Relaxed structures from a DFT study of Si on Al's site in InAlP2 (P-4m2)

They can include metastable forms and reference structures, such as a clean host or a free molecule. Learned potentials proposed many of the starting structures, and made any amorphous part.

A periodic cell (Al11In12P24Si, charge +1), relaxed in r2SCAN:
48
Lattice="-4.0164 -8.0328 -5.6938 4.0164 -8.0328 5.6938 -8.0328 4.0164 5.6938" pbc="T T T"
Al -6.003 -6.018 -2.809
Si -2.013 -6.025 -2.85
P -6.029 -8.04 -1.554
P -2.016 -7.951 -1.592
P -2.008 -4.097 -1.589
P -1.998 -12.03 -1.54
P -6.033 -3.996 -1.537
In -4.035 -8.008 -0.001
In -12.018 -4.03 -0.01
In -8.06 -4.031 -0.002
In -4.028 -4.041 0.004
P -4 -10.028 1.529
P -0.008 -10.022 1.546
P -8.038 -6.026 1.547
P -4.048 -2.02 1.538
P -0.028 -2.02 1.537
P 0.077 -14.056 1.583
P -4.021 -6.026 1.566
P -0.005 -6.027 1.579
P -8.123 -2.005 1.583
Al -6.014 -10.031 2.822
Al -10.053 -6.015 2.813
Al -6.034 -6.024 2.848
Al -2.037 -2.016 2.844
Al -2.013 -10.028 2.85
Al -2.02 -6.028 2.87
Al 2.018 -6.023 2.86
Al -6.05 -2.016 2.869
P -6.015 -12.042 4.116
P -6.023 -8.034 4.13
P -6.026 -4.022 4.145
P -2.013 -4.015 4.147
P -6.024 0.001 4.135
P -2.014 -8.039 4.167
P 2.018 -8.048 4.156
In -8.007 -8.011 5.692
In -4.039 -8.015 5.693
In 0.004 -8.031 5.701
In -8.022 -3.985 5.693
In -4.015 -4.012 5.697
In -0.001 -4.013 5.69
In -8.016 -0.034 5.695
In -4.021 -0.007 5.694
P -3.998 -6.024 7.247
P 0.044 -6.02 7.243
P -4.018 -2.008 7.246
Al -6.015 -6.032 8.511
Al -1.979 -6.026 8.529

A periodic cell (Al11In12P24Si, charge -1), relaxed in r2SCAN with forces of up to 0.11 eV/Å left:
48
Lattice="-4.0164 -8.0328 -5.6938 4.0164 -8.0328 5.6938 -8.0328 4.0164 5.6938" pbc="T T T"
Al -6.005 -6.014 -2.809
Si -2.013 -6.021 -2.818
P -6.019 -8.039 -1.554
P -2.019 -7.995 -1.637
P -2.014 -4.051 -1.629
P -1.996 -12.056 -1.537
P -6.036 -3.998 -1.524
In -4.009 -12.05 0.003
In -4.005 -8.016 -0.018
In -12.014 -4.018 0.011
In -8.073 -4.021 0.015
In -4.004 -4.026 -0.012
P -4 -10.026 1.539
P -0.009 -10.012 1.545
P -8.041 -6.031 1.549
P -4.026 -2.017 1.545
P -0.007 -2.033 1.529
P 0.081 -14.051 1.607
P -4.006 -6.024 1.555
P -0.002 -6.033 1.561
P -8.126 -2.004 1.61
Al -6.026 -10.033 2.822
Al -10.05 -6.052 2.831
Al -6.029 -6.023 2.833
Al -2.01 -2.013 2.838
Al -2.006 -10.031 2.856
Al -2.007 -6.031 2.866
Al 2.007 -6.025 2.868
Al -6.041 -2.015 2.857
P -6.023 -12.042 4.114
P -6.03 -8.031 4.123
P -6.028 -4.022 4.133
P -2.002 -4.014 4.144
P -6.026 -0.003 4.13
P -2.019 -8.039 4.176
P 2.022 -8.024 4.161
In -8.007 -8.017 5.708
In -4.056 -8.026 5.708
In 0.01 -8.026 5.701
In -8.045 -3.995 5.668
In -4.019 -4.015 5.69
In -8.038 -0.033 5.673
In -4.021 -0.008 5.691
P -4.019 -6.02 7.25
P -4.03 -2.011 7.246
P 0.031 -6.021 7.26
Al -6.028 -5.995 8.531
Al -2.001 -6.027 8.53

A periodic cell (Al11In12P24Si, charge -1, atomic moments summing to 0.6 μB), relaxed in r2SCAN with forces of up to 0.13 eV/Å left:
48
Lattice="-4.0164 -8.0328 -5.6938 4.0164 -8.0328 5.6938 -8.0328 4.0164 5.6938" pbc="T T T"
In -3.999 -8.031 -5.655
Al -6.033 -6.02 -2.847
Si -2.007 -6.024 -2.81
P -6.027 -8.035 -1.569
P -2.023 -8.037 -1.623
P -6.035 -4.008 -1.557
P -2.034 -4.016 -1.617
P -1.987 -12.078 -1.527
In 0.024 -12.054 0.034
In -4.011 -8.03 -0.028
In -8.034 -4.011 0.018
In -4.015 -4.013 -0.016
In -0.026 -4.028 -0.031
P -4.023 -10.037 1.537
P -0.012 -10.017 1.545
P -4.012 -6.027 1.536
P 0 -6.03 1.539
P -4.012 -2.003 1.543
P 0.05 -14.056 1.622
P -8.024 -6.03 1.554
P -8.076 -2.005 1.602
P 0.011 -2.035 1.552
Al -6.024 -10.04 2.846
Al -2.02 -10.036 2.838
Al -6.015 -6.029 2.843
Al -2.007 -6.029 2.838
Al -6.02 -2.005 2.839
Al -2.001 -2.009 2.828
Al 1.988 -9.995 2.864
Al -10.032 -6.071 2.857
Al 2.011 -6.024 2.859
P -2.017 -8.035 4.144
P -6.017 -4.016 4.132
P -2.007 -4.017 4.127
P -6.028 0.002 4.138
P -6.023 -12.044 4.152
P -6.014 -8.035 4.15
P 2.021 -8 4.17
In -4.014 -8.028 5.723
In -0.001 -8.022 5.692
In -8.049 -4.008 5.655
In -4.011 -4.018 5.691
In 0 -4.019 5.685
In -4.015 -0.001 5.686
P -0.017 -6.019 7.249
P -4.017 -2.008 7.243
P -4.034 -6.013 7.263
Al -2.018 -6.019 8.541

A periodic cell (Al11In12P24Si, atomic moments summing to 0.3 μB), relaxed in r2SCAN with forces of up to 0.16 eV/Å left:
48
Lattice="-4.0164 -8.0328 -5.6938 4.0164 -8.0328 5.6938 -8.0328 4.0164 5.6938" pbc="T T T"
Al -5.992 -6.015 -2.82
Si -2.001 -6.023 -2.796
P -6.016 -8.037 -1.565
P -2.012 -8.014 -1.633
P -2.011 -4.034 -1.629
P -1.991 -12.065 -1.54
P -6.024 -4 -1.539
In -4 -12.046 -0.005
In -4.005 -8.022 -0.021
In -12.013 -4.023 0.006
In -8.061 -4.023 0.003
In -4.002 -4.022 -0.014
P -3.996 -10.027 1.536
P 0.006 -10.016 1.543
P -8.041 -6.029 1.541
P -4.006 -6.023 1.545
P -4.039 -2.016 1.544
P -0.009 -2.026 1.534
P 0.108 -14.051 1.6
P 0.003 -6.025 1.55
P -8.138 -2.003 1.595
Al -6.019 -10.032 2.82
Al -1.996 -10.029 2.847
Al -10.046 -6.061 2.836
Al -6.027 -6.023 2.827
Al -2.017 -2.017 2.837
Al -2.003 -6.03 2.854
Al 2.016 -6.024 2.859
Al -6.052 -2.015 2.861
P -6.019 -12.043 4.114
P -6.026 -8.029 4.119
P -6.028 -4.024 4.131
P -1.999 -4.018 4.139
P -6.023 -0.001 4.128
P -2.008 -8.037 4.162
P 2.028 -8.012 4.158
In -8.003 -8.016 5.701
In -4.044 -8.017 5.696
In 0.019 -8.03 5.695
In -8.038 -3.998 5.673
In -4.012 -4.01 5.687
In -8.035 -0.018 5.673
In -4.012 -0.006 5.685
P -4.008 -6.015 7.242
P 0.041 -6.02 7.248
P -4.021 -2.006 7.237
Al -6.013 -5.985 8.536
Al -1.989 -6.026 8.527

A periodic cell (Al23In24P48Si, charge +1), relaxed in r2SCAN:
96
Lattice="0 8.0328 11.3876 8.0328 -12.0491 0 8.0328 12.0491 0" pbc="T T T"
In 4.019 -4.019 0.002
In 8.039 -0.001 0.004
In 12.049 0 0.002
In 8.04 4.02 0.011
In 12.049 4.02 0.012
In 8.036 8.03 0
P 8.031 -6.029 1.548
P 4.024 -2 1.546
P 4.023 6.021 1.547
P 8.028 10.05 1.546
P 8.118 -10.039 1.587
P 8.034 -2.011 1.551
P 12.051 -2.009 1.55
P 3.934 2.01 1.588
P 8.011 2.008 1.557
P 12.075 2.007 1.556
P 8.034 6.029 1.556
P 12.051 6.029 1.557
Al 6.024 -6.018 2.848
Al 10.042 -6.047 2.815
Al 6.029 -2.011 2.846
Al 10.042 -2.026 2.845
Si 2.008 2.007 2.849
Al 6.028 6.031 2.849
Al 6.02 10.038 2.847
Al 10.041 10.064 2.811
Al 6.012 2.01 2.881
Al 10.043 2.012 2.851
Al 14.072 2.01 2.881
Al 10.041 6.048 2.851
P 10.044 -4.053 4.135
P 6.027 -4.014 4.142
P 6.029 -0.004 4.144
P 10.044 -0.008 4.133
P 14.058 -0.004 4.144
P 2.011 0.086 4.108
P 2.011 3.927 4.111
P 6.029 4.023 4.146
P 10.044 4.031 4.142
P 14.061 4.024 4.145
P 6.028 8.035 4.142
P 10.044 8.075 4.139
In 8.037 -4.018 5.687
In 4.038 0.023 5.7
In 8.046 0.004 5.694
In 12.041 0.003 5.695
In 4.04 3.991 5.703
In 8.042 4.024 5.703
In 12.047 4.023 5.702
In 4.018 8.031 5.687
In 8.036 8.039 5.692
In 12.052 8.038 5.692
In 8.016 12.072 5.699
In 8.015 16.037 5.705
P 8.04 -6.035 7.226
P 8.03 -2.011 7.235
P 8.033 2.01 7.243
P 12.052 2.009 7.244
P 4.012 6.015 7.228
P 8.032 6.036 7.246
P 12.054 6.034 7.245
P 4.022 10.037 7.235
P 8.042 10.054 7.233
P 12.043 10.053 7.233
P 4.021 2.005 7.267
P 8.031 14.05 7.268
Al 6.024 -2.003 8.535
Al 10.041 -2.009 8.52
Al 10.041 2.018 8.533
Al 2.009 6.014 8.528
Al 6.019 6.025 8.541
Al 10.042 6.031 8.542
Al 14.065 6.025 8.541
Al 6.026 10.047 8.536
Al 10.042 10.046 8.543
Al 6.038 2.006 8.558
Al 6.011 14.054 8.559
Al 10.042 14.056 8.56
P 10.045 -0.002 9.817
P 2.012 4.02 9.839
P 6.026 4.019 9.841
P 10.043 4.019 9.833
P 14.061 4.019 9.841
P 2.012 8.032 9.814
P 6.022 8.044 9.843
P 10.043 8.04 9.836
P 14.067 8.043 9.843
P 10.045 12.046 9.845
P 6.032 -0.01 9.855
P 6.024 12.039 9.856
In 8.059 0.016 11.38
In 8.038 4.022 11.384
In 12.048 4.023 11.384
In 0.024 8.023 11.376
In 3.999 8.023 11.377
In 3.996 12.065 11.38

A periodic cell (Al23In24P48Si, atomic moments summing to 0.3 μB), relaxed in r2SCAN with forces of up to 0.10 eV/Å left:
96
Lattice="0 8.0328 11.3876 8.0328 -12.0491 0 8.0328 12.0491 0" pbc="T T T"
In 8.061 -8.017 0.02
In 4.014 -4.021 0.008
In 12.047 -4.013 0.004
In 0.031 -0.008 0.022
In 3.995 -0.01 0.009
In 8.027 0.005 -0.001
In 12.053 0.007 0.002
In 3.993 4.03 0.012
In 8.033 4.018 0.008
In 12.051 4.017 0.007
In 8.034 8.027 0.001
P 8.03 -2.002 1.548
P 12.05 -2.002 1.546
P 8.131 -10.039 1.607
P 8.028 -6.015 1.557
P 4.007 -2.012 1.559
P 3.937 2.008 1.579
P 8.007 2.009 1.557
P 12.071 2.011 1.562
P 4.006 6.03 1.563
P 8.03 6.022 1.557
P 12.047 6.019 1.556
P 8.026 10.033 1.553
Al 6.021 -2.011 2.845
Al 10.041 -1.985 2.845
Al 6.019 10.036 2.849
Al 6.021 -6.016 2.851
Al 10.024 -5.983 2.864
Si 2.031 2.007 2.907
Al 6 2.009 2.877
Al 10.034 2.015 2.86
Al 14.079 2.011 2.881
Al 6.018 6.031 2.851
Al 10.04 6.008 2.856
Al 10.024 10.004 2.858
P 6.029 -4.013 4.147
P 10.048 -3.977 4.139
P 1.996 -0.007 4.096
P 6.019 -0.005 4.145
P 10.039 0.011 4.139
P 14.056 -0.005 4.145
P 1.997 4.021 4.1
P 6.019 4.021 4.148
P 10.038 4.013 4.149
P 14.059 4.026 4.147
P 6.029 8.034 4.149
P 10.048 8.003 4.147
In 8.033 -8.029 5.688
In 8.045 -4.014 5.689
In 4.002 0.002 5.681
In 8.035 0.006 5.693
In 12.041 0.004 5.693
In 4.003 4.011 5.684
In 8.032 4.019 5.702
In 12.047 4.023 5.7
In 4.014 8.042 5.691
In 8.041 8.037 5.696
In 12.051 8.029 5.695
In 8.034 12.046 5.686
P 8.035 -6.027 7.237
P 8.027 -2.006 7.243
P 4.012 2.003 7.242
P 8.027 2.008 7.247
P 12.049 2.01 7.245
P 4.004 6.021 7.23
P 4.015 10.046 7.248
P 8.033 10.049 7.246
P 12.04 10.047 7.236
P 8.03 14.054 7.241
P 8.028 6.029 7.252
P 12.052 6.028 7.256
Al 6.019 -2.003 8.544
Al 10.035 -2.007 8.537
Al 10.037 2.015 8.54
Al 2.003 6.017 8.537
Al 6.01 6.024 8.541
Al 10.038 6.029 8.549
Al 10.038 10.045 8.546
Al 6.018 14.058 8.549
Al 10.035 14.054 8.544
Al 6.024 2.005 8.553
Al 14.063 6.028 8.553
Al 6.018 10.046 8.551
P 10.04 0.002 9.832
P 2.011 4.013 9.837
P 6.017 4.019 9.839
P 10.04 4.018 9.838
P 14.059 4.016 9.843
P 2.008 8.031 9.829
P 6.012 8.033 9.844
P 10.041 8.039 9.842
P 10.042 12.049 9.844
P 6.036 -0.009 9.856
P 14.076 8.047 9.856
P 6.017 12.05 9.854
In 8.03 4.02 11.386

A periodic cell (Al11In12P24Si, charge +1), relaxed in HSE06:
48
Lattice="-4.0164 -8.0328 -5.6938 4.0164 -8.0328 5.6938 -8.0328 4.0164 5.6938" pbc="T T T"
Al -6.003 -6.018 -2.809
Si -2.013 -6.025 -2.85
P -6.029 -8.04 -1.554
P -2.016 -7.951 -1.592
P -2.008 -4.097 -1.589
P -1.998 -12.03 -1.54
P -6.033 -3.996 -1.537
In -4.035 -8.008 -0.001
In -12.018 -4.03 -0.01
In -8.06 -4.031 -0.002
In -4.028 -4.041 0.004
P -4 -10.028 1.529
P -0.008 -10.022 1.546
P -8.038 -6.026 1.547
P -4.048 -2.02 1.538
P -0.028 -2.02 1.537
P 0.077 -14.056 1.583
P -4.021 -6.026 1.566
P -0.005 -6.027 1.579
P -8.123 -2.005 1.583
Al -6.014 -10.031 2.822
Al -10.053 -6.015 2.813
Al -6.034 -6.024 2.848
Al -2.037 -2.016 2.844
Al -2.013 -10.028 2.85
Al -2.02 -6.028 2.87
Al 2.018 -6.023 2.86
Al -6.05 -2.016 2.869
P -6.015 -12.042 4.116
P -6.023 -8.034 4.13
P -6.026 -4.022 4.145
P -2.013 -4.015 4.147
P -6.024 0.001 4.135
P -2.014 -8.039 4.167
P 2.018 -8.048 4.156
In -8.007 -8.011 5.692
In -4.039 -8.015 5.693
In 0.004 -8.031 5.701
In -8.022 -3.985 5.693
In -4.015 -4.012 5.697
In -0.001 -4.013 5.69
In -8.016 -0.034 5.695
In -4.021 -0.007 5.694
P -3.998 -6.024 7.247
P 0.044 -6.02 7.243
P -4.018 -2.008 7.246
Al -6.015 -6.032 8.511
Al -1.979 -6.026 8.529

A periodic cell (Al11In12P24Si, charge -1), relaxed in HSE06:
48
Lattice="-4.0164 -8.0328 -5.6938 4.0164 -8.0328 5.6938 -8.0328 4.0164 5.6938" pbc="T T T"
In -4.006 -8.027 -5.658
Al -6.038 -6.021 -2.847
Si -2.011 -6.024 -2.809
P -6.029 -8.035 -1.563
P -2.018 -8.043 -1.616
P -6.045 -4.01 -1.551
P -2.029 -4.009 -1.612
P -1.99 -12.081 -1.532
In 0.018 -12.057 0.032
In -4.01 -8.03 -0.03
In -8.039 -4.01 0.026
In -4.017 -4.009 -0.023
In -0.021 -4.023 -0.031
P -4.021 -10.037 1.533
P -0.012 -10.022 1.542
P -4.009 -6.023 1.527
P -0.003 -6.027 1.533
P -4.002 -2.006 1.538
P 0.014 -2.028 1.545
P 0.042 -14.055 1.617
P -8.024 -6.032 1.551
P -8.071 -2.004 1.603
Al -6.022 -10.04 2.849
Al -2.019 -10.037 2.842
Al -6.013 -6.028 2.841
Al -2.007 -6.029 2.84
Al -6.012 -2.006 2.834
Al -1.994 -2.009 2.83
Al 1.989 -9.995 2.865
Al -10.031 -6.071 2.859
Al 2.012 -6.026 2.856
P -6.018 -4.016 4.133
P -2.006 -4.016 4.135
P -6.025 -0.002 4.14
P -6.025 -12.045 4.156
P -6.017 -8.033 4.153
P -2.018 -8.035 4.15
P 2.017 -7.999 4.167
In -4.017 -8.03 5.726
In 0.001 -8.025 5.696
In -8.045 -4.011 5.66
In -4.012 -4.016 5.692
In 0.006 -4.022 5.688
In -4.014 -0.001 5.688
P -0.024 -6.021 7.246
P -4.013 -2.007 7.239
P -4.036 -6.011 7.255
Al -2.022 -6.022 8.543

A periodic cell (Al11In12P24Si, net moment 1 μB), relaxed in HSE06 with forces of up to 0.11 eV/Å left:
48
Lattice="-4.0164 -8.0328 -5.6938 4.0164 -8.0328 5.6938 -8.0328 4.0164 5.6938" pbc="T T T"
Al -2.014 -10.093 -2.846
Al -5.987 -6.013 -2.813
Si -2.009 -6.021 -2.771
P -2.012 -8.058 -1.621
P -6.022 -8.041 -1.56
P -2.018 -3.991 -1.61
P -1.991 -12.077 -1.531
P -6.036 -3.997 -1.529
In -4.004 -8.035 -0.025
In -12.021 -4.017 0.021
In -8.067 -4.021 0.019
In -4.01 -4.015 -0.013
In -0.017 -4.025 -0.019
P -4.011 -10.033 1.532
P -0.003 -10.02 1.544
P -8.039 -6.035 1.54
P -4.004 -6.028 1.529
P 0.002 -6.03 1.531
P -4.056 -2.013 1.541
P -0.014 -2.025 1.536
P 0.103 -14.048 1.599
P -8.145 -2.001 1.591
Al -6.025 -10.036 2.832
Al -2.01 -10.03 2.849
Al -6.022 -6.027 2.825
Al -2.001 -6.034 2.842
Al -2.026 -2.016 2.832
Al 2.009 -9.988 2.859
Al 2.012 -6.027 2.859
Al -6.066 -2.011 2.863
P -6.026 -12.043 4.136
P -6.024 -8.03 4.133
P -6.028 -4.025 4.133
P -2.003 -4.019 4.135
P -6.032 0.002 4.138
P -2.017 -8.035 4.165
P 2.02 -8.003 4.173
In -8.002 -8.019 5.711
In -4.045 -8.015 5.709
In 0.004 -8.023 5.699
In -8.045 -4.014 5.669
In -4.011 -4.016 5.683
In 0.009 -4.02 5.688
In -4.017 -0.008 5.685
P -4.013 -6.011 7.248
P -4.02 -2.012 7.231
P 0.04 -6.018 7.254
Al -1.992 -6.022 8.534

A periodic cell (Al11In12P24Si, charge -1), relaxed in HSE06:
48
Lattice="-4.0164 -8.0328 -5.6938 4.0164 -8.0328 5.6938 -8.0328 4.0164 5.6938" pbc="T T T"
Al -2.015 -10.072 -2.857
Al -6.004 -6.014 -2.811
Si -2.011 -6.022 -2.812
P -6.022 -8.038 -1.552
P -2.019 -8.002 -1.634
P -2.018 -4.047 -1.627
P -1.995 -12.061 -1.534
P -6.037 -3.999 -1.521
In -4.004 -12.051 0.001
In -4.008 -8.021 -0.018
In -12.014 -4.022 0.016
In -8.076 -4.021 0.016
In -4.005 -4.023 -0.011
P -4.001 -10.028 1.537
P -0.006 -10.014 1.538
P -8.043 -6.032 1.542
P -4.005 -6.024 1.547
P -0.003 -6.029 1.548
P -4.026 -2.016 1.543
P -0.004 -2.032 1.526
P 0.087 -14.049 1.604
P -8.132 -2.003 1.605
Al -6.028 -10.035 2.823
Al 2.006 -10.01 2.843
Al -6.029 -6.023 2.831
Al -2.007 -2.015 2.84
Al -2.002 -10.03 2.856
Al -2.004 -6.033 2.863
Al 2.006 -6.027 2.868
Al -6.045 -2.015 2.859
P -6.026 -12.043 4.122
P -6.032 -8.031 4.125
P -6.03 -4.023 4.137
P -2.002 -4.017 4.149
P -6.025 -0.003 4.134
P -2.016 -8.039 4.181
P 2.024 -8.02 4.166
In -8.005 -8.017 5.709
In -4.06 -8.022 5.71
In 0.017 -8.028 5.702
In -8.044 -3.997 5.669
In -4.021 -4.011 5.691
In -8.038 -0.024 5.67
In -4.02 -0.008 5.691
P -4.022 -6.014 7.243
P -4.031 -2.009 7.24
P 0.029 -6.021 7.255
Al -2.004 -6.026 8.531

A periodic cell (Al11In12P24Si, charge +1), relaxed in DD-RSH-CAM:
48
Lattice="-4.0164 -8.0328 -5.6938 4.0164 -8.0328 5.6938 -8.0328 4.0164 5.6938" pbc="T T T"
Al -6.003 -6.018 -2.808
Si -2.013 -6.026 -2.849
P -6.029 -8.04 -1.56
P -2.016 -7.951 -1.597
P -2.008 -4.098 -1.595
P -1.998 -12.031 -1.546
P -6.033 -3.997 -1.542
In -4.016 -12.045 -0.003
In -4.034 -8.008 0
In -12.017 -4.029 -0.009
In -8.058 -4.03 0
In -4.027 -4.041 0.005
P -4.001 -10.028 1.533
P -0.009 -10.021 1.55
P -4.049 -2.019 1.542
P -0.029 -2.019 1.54
P 0.076 -14.055 1.587
P -8.038 -6.025 1.551
P -4.022 -6.025 1.569
P -0.006 -6.026 1.583
P -8.123 -2.005 1.587
Al -6.014 -10.032 2.823
Al -10.053 -6.016 2.813
Al -6.034 -6.025 2.848
Al -2.038 -2.017 2.845
Al -2.013 -10.028 2.851
Al -2.021 -6.029 2.871
Al 2.018 -6.023 2.86
Al -6.05 -2.016 2.87
P -6.015 -12.043 4.11
P -6.023 -8.035 4.125
P -6.026 -4.023 4.14
P -2.013 -4.015 4.142
P -6.024 0 4.129
P -2.015 -8.04 4.162
P 2.018 -8.049 4.15
In -8.006 -8.01 5.693
In -4.038 -8.015 5.694
In 0.005 -8.031 5.702
In -8.021 -3.985 5.694
In -4.014 -4.012 5.698
In -8.015 -0.034 5.696
In -4.02 -0.007 5.695
P 0.043 -6.019 7.247
P -4.019 -2.007 7.25
P -3.999 -6.023 7.251
Al -6.015 -6.033 8.512
Al -1.979 -6.027 8.53

A periodic cell (Al11In12P24Si, charge -1), relaxed in DD-RSH-CAM:
48
Lattice="-4.0164 -8.0328 -5.6938 4.0164 -8.0328 5.6938 -8.0328 4.0164 5.6938" pbc="T T T"
In -3.998 -8.031 -5.654
Al -6.033 -6.021 -2.846
Si -2.007 -6.025 -2.809
P -6.027 -8.036 -1.574
P -2.024 -8.037 -1.629
P -6.035 -4.008 -1.562
P -2.034 -4.017 -1.623
P -1.987 -12.079 -1.533
In 0.026 -12.054 0.036
In -4.01 -8.03 -0.027
In -8.033 -4.011 0.019
In -4.014 -4.012 -0.015
In -0.025 -4.027 -0.03
P -4.024 -10.036 1.541
P -0.013 -10.016 1.549
P -4.013 -6.026 1.54
P -0.001 -6.029 1.543
P -4.013 -2.003 1.547
P 0.049 -14.055 1.626
P -8.025 -6.029 1.558
P -8.077 -2.005 1.606
P 0.01 -2.034 1.556
Al -6.025 -10.041 2.847
Al -2.02 -10.036 2.839
Al -6.015 -6.03 2.843
Al -2.007 -6.03 2.839
Al -6.02 -2.005 2.84
Al -2.002 -2.01 2.829
Al 1.988 -9.996 2.865
Al -10.032 -6.072 2.857
Al 2.011 -6.025 2.86
P -6.023 -12.044 4.147
P -6.014 -8.036 4.145
P -2.017 -8.035 4.138
P -6.017 -4.017 4.126
P -2.007 -4.018 4.122
P -6.028 0.001 4.133
P 2.021 -8.001 4.164
In -4.013 -8.028 5.724
In 0 -8.022 5.693
In -8.048 -4.007 5.657
In -4.009 -4.017 5.692
In 0.001 -4.019 5.687
In -4.014 -0.001 5.687
P -4.017 -2.007 7.247
P -4.035 -6.012 7.267
P -0.018 -6.018 7.253
Al -2.018 -6.02 8.541

A periodic cell (Al11In12P24Si, net moment 1 μB), relaxed in DD-RSH-CAM with forces of up to 0.10 eV/Å left:
48
Lattice="-4.0164 -8.0328 -5.6938 4.0164 -8.0328 5.6938 -8.0328 4.0164 5.6938" pbc="T T T"
Al -2.015 -10.086 -2.845
Al -5.985 -6.012 -2.812
Si -2.01 -6.021 -2.776
P -6.022 -8.04 -1.565
P -2.011 -8.044 -1.626
P -2.018 -4.004 -1.615
P -1.991 -12.072 -1.538
P -6.036 -3.997 -1.534
In -4.005 -8.033 -0.024
In -12.021 -4.019 0.02
In -8.068 -4.021 0.017
In -4.011 -4.016 -0.012
In -0.014 -4.028 -0.017
P -4.011 -10.033 1.537
P -8.04 -6.035 1.546
P -4.004 -6.029 1.537
P 0.004 -6.031 1.54
P -4.057 -2.013 1.547
P -0.015 -2.025 1.542
P 0.105 -14.048 1.602
P -0.003 -10.02 1.551
P -8.147 -2.001 1.596
Al -6.026 -10.036 2.831
Al -2.01 -10.03 2.849
Al -6.023 -6.027 2.826
Al -2.001 -6.034 2.843
Al -2.027 -2.016 2.832
Al 2.01 -9.995 2.86
Al 2.014 -6.027 2.862
Al -6.068 -2.011 2.863
P -6.026 -12.043 4.128
P -6.024 -8.03 4.127
P -6.028 -4.025 4.128
P -2.003 -4.019 4.13
P -6.032 0.002 4.132
P -2.017 -8.035 4.16
P 2.02 -8.007 4.167
In -8.003 -8.017 5.709
In -4.045 -8.014 5.708
In 0.005 -8.023 5.699
In -8.043 -4.012 5.671
In -4.012 -4.017 5.683
In 0.01 -4.02 5.687
In -4.018 -0.009 5.686
P -4.021 -2.012 7.237
P -4.013 -6.013 7.254
P 0.042 -6.018 7.259
Al -1.991 -6.022 8.533

A periodic cell (Al11In12P24Si, charge -1), relaxed in DD-RSH-CAM:
48
Lattice="-4.0164 -8.0328 -5.6938 4.0164 -8.0328 5.6938 -8.0328 4.0164 5.6938" pbc="T T T"
Al -2.018 -10.069 -2.862
Al -6.005 -6.015 -2.808
Si -2.013 -6.022 -2.818
P -6.019 -8.04 -1.559
P -2.019 -7.995 -1.643
P -2.014 -4.052 -1.635
P -1.996 -12.056 -1.542
P -6.036 -3.998 -1.53
In -4.008 -12.05 0.004
In -4.004 -8.016 -0.017
In -12.013 -4.018 0.012
In -8.072 -4.02 0.016
In -4.003 -4.025 -0.011
P -4.001 -10.026 1.543
P -0.01 -10.011 1.548
P -4.026 -2.017 1.549
P -0.008 -2.032 1.533
P 0.08 -14.05 1.611
P -8.042 -6.031 1.553
P -4.007 -6.023 1.559
P -0.003 -6.033 1.565
P -8.127 -2.003 1.614
Al -6.026 -10.033 2.822
Al -6.029 -6.024 2.834
Al -2.01 -2.014 2.839
Al -2.006 -10.031 2.856
Al -2.008 -6.032 2.867
Al 2.007 -6.025 2.869
Al -6.042 -2.016 2.857
P -6.023 -12.043 4.109
P -6.03 -8.032 4.117
P -6.028 -4.023 4.128
P -2.002 -4.014 4.139
P -6.026 -0.004 4.125
P -2.019 -8.04 4.17
P 2.022 -8.024 4.155
In -8.006 -8.017 5.709
In -4.055 -8.025 5.709
In 0.011 -8.026 5.703
In -8.044 -3.995 5.669
In -4.018 -4.014 5.691
In -8.037 -0.033 5.674
In -4.02 -0.008 5.692
P -4.031 -2.011 7.25
P -4.02 -6.019 7.254
P 0.03 -6.02 7.264
Al -6.028 -5.996 8.531
Al -2.001 -6.027 8.531
